DD-PBE0 on HSE06 geometries predicts that a tantalum-for-aluminum substitution in sapphire (aluminum oxide) (charge -3, spin 1/2, about C1 symmetry, nucleus: Al with 3 O at 1.83 to 1.93 Å, 2.54 Å from the atom with the most spin) (remark: this charge is never the stable one; the isotropic part lacks core polarization) has an isotropic ²⁷Al hyperfine coupling a of -20.3 MHz and an axial ²⁷Al hyperfine coupling b (A∥ = a + 2b) of 4.48 MHz.
PBEsol on HSE06 geometries gives a nitrogen self-interstitial complexed with a silicon-for-aluminum substitution in 2H-aluminum nitride (charge +1, spin 1/2, about Cs symmetry, nucleus: Al with 4 N at 1.87 to 1.88 Å, 3.7 Å from the atom with the most spin, mean of 2 alike) (remark: the isotropic part lacks core polarization) an isotropic ²⁷Al hyperfine coupling a of 4.76 MHz and an axial ²⁷Al hyperfine coupling b (A∥ = a + 2b) of 0.60 MHz.